First-principles data

Calculations on the etch step H2O2(g) → H2O (near the surface, with no covalent bond to it) + O (on a further Si and its neighbour Si), with the surface's Si-Si parted (the first reaction of H2O2 near the Si-Si dimer bond of (*Si)2(*SiH)SiH; biaxially strained by +2%) on Si(100)-(2×1), with one H on each dimer atom (1.23 nm² cell) with transition-state theory on rev-vdW-DF2//r2SCAN+rVV10 (remark: r2SCAN+rVV10 missed its lab check on barriers; another bond may react more easily) yield a log10 of the rate of crossing the barrier in s⁻¹ (from the gas at 1 Torr, per free site, 25 °C) of -3.0, a log10 of the rate of crossing the barrier in s⁻¹ (from the gas at 1 Torr, per free site, 250 °C) of -0.8, a log10 of the rate of crossing the barrier in s⁻¹ (from the gas at 1 Torr, per free site, 600 °C) of 0.7, a log10 of the rate constant of crossing the barrier in s⁻¹ (from the adsorbed state, 25 °C) of 2.2, a log10 of the rate constant of crossing the barrier in s⁻¹ (from the adsorbed state, 250 °C) of 6.2 and a log10 of the rate constant of crossing the barrier in s⁻¹ (from the adsorbed state, 600 °C) of 8.4.

With transition-state theory on r2SCAN+rVV10, we obtain for the reaction O-MoOCl3* + H2S → O-MoOCl2(SH)* + HCl (co-reactant's ligand exchange; following O-H* + MoOCl4 → O-MoOCl3* + HCl; the grafted Mo is bonded to one O of the surface) on α-cristobalite SiO2(101) with 4.9 single Si-OH groups per nm² (surface cell area 1.63 nm²) (remark: this method missed its lab check on barriers; the products lie above the transition state) a log10 of the rate of crossing the barrier in s⁻¹ (from the gas at 1 Torr, per free site, 100 °C) of 0.8, a log10 of the rate of crossing the barrier in s⁻¹ (from the gas at 1 Torr, per free site, 200 °C) of 1.0, a log10 of the rate of crossing the barrier in s⁻¹ (from the gas at 1 Torr, per free site, 300 °C) of 1.1, a log10 of the rate of crossing the barrier in s⁻¹ (from the gas at 1 Torr, per free site, 400 °C) of 1.2, a log10 of the rate constant of crossing the barrier in s⁻¹ (from the adsorbed state, 100 °C) of 5.9 and a log10 of the rate constant of crossing the barrier in s⁻¹ (from the adsorbed state, 200 °C) of 7.2.

Calculations on the reaction SiH2Cl2(g) → SiHCl2* + H* (dissociative adsorption) at the two atoms of one dimer (bare Si and bare Si) on clean Si0.5Ge0.5(001)-(2×1) strained to Si (−2.0%) (surface cell area 2.36 nm²) with transition-state theory on r2SCAN+rVV10 (remark: this method missed its lab check on barriers; one random arrangement of the alloy) yield a log10 of the rate of crossing the barrier in s⁻¹ (from the gas at 1 Torr, per free site, 400 °C) of 2.3, a log10 of the rate of crossing the barrier in s⁻¹ (from the gas at 1 Torr, per free site, 600 °C) of 2.1, a log10 of the rate of crossing the barrier in s⁻¹ (from the gas at 1 Torr, per free site, 800 °C) of 2.0, a log10 of the rate of crossing the barrier in s⁻¹ (from the gas at 1 Torr, per free site, 1000 °C) of 2.0, a log10 of the rate constant of crossing the barrier in s⁻¹ (from the adsorbed state, 400 °C) of 9.9 and a log10 of the rate constant of crossing the barrier in s⁻¹ (from the adsorbed state, 600 °C) of 10.3.